Relaxed structures from a DFT study of the In vacancy at the P core of the perfect 60° dislocation in InP (F-43m)

They can include metastable forms and reference structures, such as a clean host or a free molecule. Learned potentials proposed many of the starting structures, and made any amorphous part.

The defect in the dipole's cell (In287P288, charge +3, net moment 0.9 μB), relaxed in r2SCAN:
575
Lattice="19.6787 -20.5315 -0.9592 23.5939 20.5315 0.4259 0 0 16.707" pbc="T T T"
In 18.709 -3.036 -0.296
P 23.888 -3.861 -0.105
In 26.313 -2.997 -0.081
P 16.224 -4.101 -0.009
P 21.71 -7.269 0.11
P 29.1 -7.191 0.123
In 24.115 -6.42 0.068
P 31.577 -3.574 0.083
P 21.526 -17.552 0.213
In 23.978 -16.671 0.196
P 24.146 -14.105 0.221
In 26.589 -13.263 0.222
P 26.654 -10.678 0.182
In 21.783 -9.831 0.2
In 29.087 -9.801 0.209
In 31.53 -6.228 0.183
P 11.472 -0.722 0.224
In 16.804 -16.705 0.284
In 19.346 -13.264 0.275
P 19.387 -10.707 0.278
In 16.873 -6.579 0.295
P 16.955 -14.154 0.365
In 34.212 -2.902 0.41
In 14.631 -10.004 0.472
In 12.224 -3.13 0.529
P 12.227 -10.749 0.57
P 14.559 -7.501 0.584
P 42.178 -0.48 0.585
In 37.462 0.42 0.623
In 9.884 -6.624 0.695
P 34.99 -0.422 0.702
P 7.463 -7.329 0.787
P 9.919 -4.134 0.787
P 37.997 2.939 0.785
In 5.443 -2.948 0.928
In 35.844 7.269 0.911
In 33.441 4.047 0.952
P 33.431 6.551 1.022
P 6.098 -0.453 1.135
In 1.366 0.443 1.09
P 31.084 3.167 1.079
In 31.044 10.685 1.13
In 8.613 0.389 1.158
P 9.228 2.9 1.19
P 11.784 6.266 1.247
In 28.668 7.344 1.189
P 14.227 9.828 1.248
P 28.647 9.87 1.223
In 11.795 3.635 1.28
P 26.318 6.406 1.311
In 14.202 7.218 1.312
P 21.511 9.8 1.344
In 16.667 10.67 1.321
In 23.912 10.681 1.314
P 16.753 13.252 1.326
In 26.39 14.143 1.309
P 16.849 2.945 1.432
In 26.437 3.859 1.362
P 19.125 6.375 1.377
In 21.533 7.238 1.37
P 23.994 13.24 1.354
In 19.204 14.084 1.37
P 19.441 16.647 1.439
P 26.622 16.693 1.399
In 21.905 17.53 1.442
P 14.901 -0.595 1.457
P 24.091 2.934 1.465
In 19.262 3.812 1.466
In 17.229 0.398 1.605
P 22.093 -0.484 1.676
P 29.308 -0.432 1.703
In 24.479 0.396 1.684
P 20.076 -3.878 1.855
In 22.515 -3.022 1.895
P 27.662 -3.811 2.036
In 31.413 0.839 2.025
In 30.112 -2.905 2.103
P 25.376 -7.25 2.167
In 20.474 -6.411 2.178
In 27.799 -6.386 2.189
In 15.447 -3.048 2.192
In 20.352 -16.681 2.302
In 22.941 -13.243 2.305
P 23 -10.678 2.284
P 30.29 -10.724 2.308
In 25.419 -9.823 2.258
P 32.747 -7.165 2.295
P 17.935 -17.593 2.363
P 20.529 -14.125 2.353
In 18.203 -9.886 2.385
P 18.127 -7.338 2.355
In 15.816 -13.301 2.481
In 35.224 -6.396 2.451
P 35.412 -3.818 2.505
P 15.832 -10.77 2.554
In 13.372 -6.52 2.624
In 37.936 -3.009 2.571
In 11.06 -9.936 2.683
P 13.194 -3.993 2.701
P 38.569 -0.497 2.7
In 41.02 0.409 2.668
P 11.026 -7.427 2.781
In 34.04 0.668 2.836
In 6.328 -6.452 2.89
In 8.861 -3.195 2.909
In 36.942 3.898 2.886
P 6.454 -3.915 3.008
P 34.548 3.149 3.021
P 37.011 6.424 2.986
In 32.26 7.359 3.128
P 2.476 -0.441 3.191
In 4.938 0.454 3.205
P 5.481 2.984 3.247
In 29.914 4.032 3.181
P 32.229 9.871 3.206
P 9.554 -0.738 3.313
In 7.983 3.796 3.268
P 8.111 6.377 3.275
P 29.87 6.541 3.265
In 10.573 7.191 3.324
In 13.019 10.746 3.322
In 27.471 10.716 3.322
In 13.549 0.27 3.416
P 13.14 2.844 3.378
P 15.462 6.37 3.415
In 25.127 7.269 3.403
P 17.883 9.805 3.416
P 25.092 9.82 3.398
In 20.307 10.658 3.433
P 27.523 13.256 3.388
In 22.817 14.099 3.449
P 27.64 2.995 3.454
In 15.557 3.791 3.491
In 22.898 3.83 3.545
P 22.745 6.384 3.463
In 17.89 7.232 3.456
P 20.396 13.223 3.457
P 23.06 16.656 3.525
In 25.486 17.569 3.497
P 20.511 2.959 3.574
P 18.517 -0.47 3.717
P 25.732 -0.482 3.804
In 20.897 0.419 3.753
In 28.059 0.48 3.751
P 23.866 -3.857 4.013
In 19.059 -2.989 4.031
In 26.296 -3.003 4.065
In 24.114 -6.412 4.237
P 16.734 -3.919 4.204
P 21.71 -7.265 4.269
P 29.098 -7.187 4.295
P 31.578 -3.573 4.256
P 21.511 -17.552 4.388
In 23.958 -16.652 4.363
P 24.138 -14.091 4.394
In 26.579 -13.248 4.388
P 26.65 -10.667 4.354
In 21.787 -9.83 4.369
In 29.086 -9.797 4.377
In 16.921 -6.464 4.425
In 31.529 -6.227 4.357
In 16.808 -16.718 4.469
In 19.355 -13.283 4.456
P 19.401 -10.728 4.462
P 11.439 -0.608 4.456
P 16.961 -14.166 4.562
In 14.639 -9.885 4.633
In 34.216 -2.903 4.585
P 14.572 -7.349 4.685
P 12.26 -10.735 4.751
In 12.043 -3.06 4.77
P 42.129 -0.482 4.759
In 37.476 0.418 4.801
In 9.845 -6.626 4.878
P 35.002 -0.423 4.881
P 7.435 -7.342 4.974
P 9.802 -4.129 5.036
P 37.997 2.941 4.965
In 5.416 -2.956 5.117
In 33.447 4.055 5.133
In 35.865 7.279 5.093
P 33.446 6.56 5.201
P 6.044 -0.455 5.321
In 8.548 0.4 5.338
In 1.289 0.451 5.255
P 31.088 3.177 5.26
In 31.035 10.671 5.309
P 9.202 2.898 5.374
In 11.778 3.607 5.431
P 11.778 6.249 5.425
In 28.671 7.342 5.367
P 14.223 9.825 5.426
P 28.638 9.867 5.403
In 26.455 3.869 5.54
P 26.321 6.413 5.489
In 14.194 7.215 5.482
In 21.534 7.244 5.548
P 21.508 9.804 5.523
In 16.665 10.668 5.498
In 23.909 10.681 5.493
P 23.988 13.239 5.533
P 16.75 13.25 5.503
In 19.201 14.081 5.548
In 26.384 14.135 5.489
P 14.89 -0.551 5.642
P 16.851 2.951 5.61
P 24.11 2.953 5.644
In 19.267 3.823 5.644
P 19.124 6.384 5.555
P 19.434 16.643 5.618
P 26.603 16.686 5.582
In 21.898 17.521 5.623
In 17.258 0.402 5.768
P 22.159 -0.471 5.862
P 29.309 -0.427 5.879
In 24.526 0.422 5.869
P 20.308 -3.865 6.129
In 22.685 -2.999 6.118
P 27.653 -3.805 6.201
In 15.515 -3 6.224
In 31.418 0.842 6.189
P 25.375 -7.242 6.34
In 30.107 -2.903 6.271
In 25.42 -9.817 6.435
In 20.512 -6.417 6.363
In 27.799 -6.38 6.363
P 17.941 -17.599 6.548
In 20.356 -16.684 6.488
P 20.536 -14.127 6.54
In 22.944 -13.238 6.488
P 23.001 -10.672 6.461
P 30.285 -10.714 6.48
In 18.211 -9.867 6.549
P 18.145 -7.32 6.489
P 32.744 -7.162 6.472
In 35.221 -6.396 6.629
In 15.81 -13.251 6.65
P 15.82 -10.707 6.717
P 35.408 -3.818 6.683
In 13.395 -6.499 6.781
P 13.267 -3.957 6.806
In 37.932 -3.01 6.751
In 11.072 -9.928 6.853
P 11.049 -7.415 6.937
P 38.57 -0.499 6.887
In 41.023 0.405 6.869
In 34.043 0.672 7.009
In 6.317 -6.467 7.083
In 36.946 3.909 7.068
P 6.404 -3.927 7.215
In 8.801 -3.225 7.178
P 34.552 3.155 7.202
P 37.017 6.438 7.174
In 4.805 0.487 7.322
In 32.27 7.367 7.305
P 2.389 -0.437 7.352
P 5.452 2.993 7.412
In 7.949 3.827 7.431
In 29.922 4.041 7.364
P 8.097 6.399 7.444
P 29.879 6.55 7.444
P 32.24 9.881 7.382
In 10.561 7.206 7.484
In 13.017 10.749 7.496
In 27.468 10.714 7.504
P 9.425 -0.733 7.558
P 13.117 2.869 7.575
P 27.649 3.005 7.636
P 15.457 6.377 7.591
P 22.748 6.392 7.64
In 17.89 7.237 7.634
In 25.13 7.273 7.582
P 17.881 9.808 7.594
P 25.091 9.822 7.578
In 20.307 10.659 7.613
P 20.396 13.224 7.636
P 27.513 13.252 7.573
In 22.816 14.097 7.632
In 13.703 0.368 7.676
P 20.522 2.966 7.746
In 15.567 3.805 7.669
In 22.907 3.84 7.721
P 23.058 16.654 7.71
In 25.486 17.56 7.69
P 18.564 -0.466 7.873
In 20.938 0.429 7.918
In 28.076 0.493 7.936
P 25.754 -0.475 7.994
P 16.814 -3.946 8.213
P 23.934 -3.85 8.249
In 19.125 -2.974 8.206
In 26.348 -2.993 8.269
In 24.133 -6.411 8.423
P 31.572 -3.57 8.431
P 26.649 -10.664 8.534
P 21.729 -7.265 8.461
P 29.094 -7.184 8.473
In 31.526 -6.224 8.534
P 11.427 -0.762 8.483
P 21.516 -17.549 8.577
In 16.808 -16.701 8.64
In 23.962 -16.66 8.555
P 24.142 -14.095 8.577
In 19.355 -13.265 8.632
In 26.581 -13.247 8.575
P 19.399 -10.708 8.637
In 21.793 -9.828 8.551
In 29.084 -9.794 8.556
In 16.946 -6.48 8.572
P 16.96 -14.146 8.721
In 14.634 -9.831 8.813
In 34.211 -2.9 8.761
P 12.261 -10.7 8.939
P 14.568 -7.286 8.879
In 12.168 -3.246 8.991
P 42.151 -0.485 8.955
In 37.471 0.422 8.98
In 9.889 -6.668 9.061
P 34.997 -0.42 9.057
P 38.001 2.944 9.142
P 7.46 -7.331 9.155
P 9.875 -4.163 9.232
In 5.435 -2.978 9.349
In 33.453 4.068 9.313
In 35.868 7.311 9.276
P 5.83 -0.43 9.447
P 31.094 3.187 9.444
P 33.453 6.575 9.382
In 1.321 0.452 9.479
In 8.205 0.455 9.463
P 9.135 2.887 9.525
In 28.677 7.35 9.546
In 31.047 10.681 9.489
In 11.722 3.65 9.607
P 11.757 6.276 9.591
P 14.219 9.827 9.602
P 28.649 9.875 9.581
In 26.455 3.873 9.719
P 19.13 6.391 9.731
P 26.326 6.419 9.668
In 14.188 7.218 9.659
In 21.539 7.249 9.726
P 21.513 9.809 9.702
In 16.663 10.668 9.677
In 23.915 10.684 9.675
P 23.992 13.242 9.717
P 16.748 13.25 9.681
In 19.199 14.08 9.727
In 26.388 14.138 9.68
P 14.97 -0.582 9.771
P 16.861 2.96 9.782
P 24.11 2.956 9.822
In 19.278 3.831 9.815
P 19.432 16.643 9.797
P 26.612 16.688 9.783
In 21.894 17.523 9.804
In 17.308 0.416 9.906
In 24.523 0.423 10.05
P 22.152 -0.467 10.051
P 29.317 -0.421 10.064
In 15.593 -3.15 10.221
P 20.292 -3.86 10.335
In 22.674 -2.994 10.316
P 27.67 -3.803 10.405
In 31.42 0.855 10.384
P 25.379 -7.243 10.53
In 20.511 -6.414 10.543
In 27.804 -6.379 10.547
In 30.119 -2.898 10.461
P 23.002 -10.673 10.643
In 25.422 -9.817 10.619
P 32.744 -7.159 10.648
P 11.322 -0.278 10.628
P 17.94 -17.59 10.719
In 20.355 -16.675 10.671
P 20.533 -14.118 10.716
In 22.945 -13.238 10.668
P 30.286 -10.711 10.66
In 18.214 -9.843 10.728
P 18.139 -7.293 10.675
In 15.815 -13.247 10.816
In 35.221 -6.394 10.805
P 15.83 -10.705 10.87
P 35.407 -3.816 10.859
In 37.931 -3.007 10.928
In 11.086 -9.865 11.048
In 13.405 -6.394 11.002
In 41.022 0.412 11.046
P 38.571 -0.497 11.062
P 11.069 -7.35 11.164
P 13.352 -3.836 11.168
In 34.047 0.677 11.188
In 36.95 3.915 11.241
In 6.361 -6.435 11.275
P 37.021 6.444 11.346
P 6.577 -3.898 11.399
P 9.39 -0.701 11.413
P 34.557 3.16 11.379
In 9.054 -3.315 11.482
In 29.921 4.055 11.543
In 32.278 7.392 11.485
P 2.454 -0.436 11.572
In 4.902 0.48 11.628
P 5.469 3.001 11.609
In 7.967 3.818 11.624
P 8.104 6.393 11.631
P 29.887 6.566 11.623
P 32.261 9.909 11.563
In 13.692 0.496 11.67
P 13.109 2.967 11.721
In 10.562 7.21 11.675
In 27.488 10.729 11.687
In 13.017 10.752 11.675
P 27.649 3.01 11.814
In 15.582 3.828 11.84
P 15.463 6.394 11.766
P 22.751 6.391 11.818
In 17.897 7.24 11.812
In 25.134 7.278 11.761
P 17.884 9.81 11.772
P 25.107 9.83 11.757
In 20.309 10.66 11.792
P 20.396 13.225 11.814
P 27.553 13.271 11.751
In 22.815 14.1 11.811
P 20.514 2.965 11.924
In 22.902 3.838 11.899
P 23.053 16.657 11.89
In 25.473 17.572 11.873
P 18.52 -0.458 12.051
In 20.906 0.428 12.1
In 28.07 0.494 12.115
P 25.746 -0.476 12.175
P 16.723 -3.887 12.428
P 23.904 -3.853 12.449
In 19.05 -2.966 12.381
In 26.327 -2.995 12.459
P 21.716 -7.267 12.647
In 24.122 -6.414 12.608
P 31.578 -3.57 12.615
In 23.967 -16.652 12.743
P 26.652 -10.668 12.715
In 21.789 -9.829 12.731
In 29.086 -9.795 12.738
P 29.099 -7.186 12.654
In 31.53 -6.224 12.714
P 21.518 -17.545 12.754
In 16.808 -16.703 12.813
P 24.142 -14.09 12.758
In 19.352 -13.259 12.808
In 26.585 -13.251 12.759
P 19.393 -10.702 12.814
In 16.929 -6.415 12.753
P 16.96 -14.149 12.888
In 34.214 -2.9 12.94
In 14.648 -9.868 12.973
P 14.595 -7.331 13.028
P 12.268 -10.709 13.109
P 42.151 -0.477 13.132
P 35.001 -0.422 13.232
In 37.473 0.422 13.156
P 7.561 -7.25 13.337
In 9.952 -6.357 13.258
P 38.002 2.943 13.314
In 14.542 -2.982 13.428
In 35.867 7.303 13.449
P 10.476 -3.894 13.452
In 5.466 -2.952 13.471
In 33.45 4.067 13.488
P 6.201 -0.45 13.624
P 31.092 3.185 13.617
P 33.452 6.574 13.556
In 8.751 0.405 13.691
In 1.323 0.453 13.661
P 9.246 2.928 13.706
In 28.688 7.377 13.723
In 31.092 10.752 13.667
P 14.666 -0.464 13.818
In 11.8 3.685 13.837
P 11.784 6.297 13.78
P 26.338 6.427 13.844
In 14.209 7.233 13.847
P 14.227 9.838 13.78
P 28.69 9.91 13.759
In 23.91 10.679 13.849
In 26.397 14.145 13.845
In 26.45 3.878 13.896
P 19.114 6.356 13.909
In 21.524 7.228 13.904
P 21.509 9.794 13.877
In 16.669 10.675 13.855
P 23.999 13.24 13.887
P 16.75 13.256 13.857
In 19.201 14.085 13.904
P 26.639 16.698 13.932
In 17.144 0.337 14.043
P 16.816 2.908 13.954
P 24.104 2.949 13.998
In 19.241 3.785 13.994
P 19.432 16.648 13.974
In 21.893 17.53 13.984
P 22.126 -0.479 14.222
P 29.311 -0.424 14.24
In 24.503 0.413 14.227
P 20.196 -3.882 14.507
In 22.602 -3.006 14.504
P 27.665 -3.807 14.582
In 30.114 -2.899 14.639
In 31.416 0.851 14.555
P 25.38 -7.25 14.705
In 20.476 -6.434 14.725
In 27.803 -6.383 14.725
In 20.353 -16.674 14.846
In 22.943 -13.239 14.848
P 23 -10.674 14.822
P 30.29 -10.713 14.839
In 25.421 -9.823 14.797
P 32.747 -7.16 14.827
P 17.937 -17.588 14.895
P 20.53 -14.117 14.89
In 18.197 -9.843 14.904
P 18.095 -7.291 14.864
In 15.815 -13.271 14.987
P 15.824 -10.735 15.046
In 35.223 -6.393 14.983
P 35.409 -3.815 15.037
In 37.931 -3.006 15.106
In 11.101 -9.845 15.202
In 13.533 -6.548 15.209
P 38.57 -0.495 15.24
In 41.021 0.413 15.224
P 11.121 -7.316 15.292
In 6.338 -6.441 15.417
In 8.934 -3.272 15.351
In 34.041 0.671 15.359
In 36.947 3.905 15.414
P 6.5 -3.908 15.54
P 37.017 6.431 15.518
P 34.555 3.152 15.551
P 14.211 -4.075 15.686
P 2.529 -0.439 15.708
In 5.016 0.446 15.717
In 29.92 4.055 15.714
In 32.28 7.4 15.656
P 32.274 9.92 15.737
P 9.574 -0.784 15.817
P 5.498 2.987 15.771
In 7.996 3.799 15.806
P 8.116 6.38 15.804
P 29.89 6.568 15.796
P 13.141 2.852 15.921
P 15.464 6.369 15.946
In 10.571 7.209 15.862
In 25.118 7.26 15.933
P 17.885 9.804 15.946
P 25.096 9.814 15.928
In 27.475 10.718 15.851
In 13.02 10.752 15.855
P 27.535 13.258 15.92
In 13.545 0.282 15.991
P 27.647 3.009 15.987
In 15.561 3.79 16.024
P 22.736 6.361 15.992
In 17.892 7.231 15.987
In 20.309 10.658 15.964
P 20.401 13.225 15.987
In 22.821 14.103 15.98
In 25.501 17.577 16.026
P 20.48 2.912 16.1
In 22.871 3.8 16.073
P 23.072 16.661 16.055
P 18.392 -0.497 16.2
P 25.738 -0.479 16.346
In 20.821 0.355 16.256
In 28.063 0.492 16.288
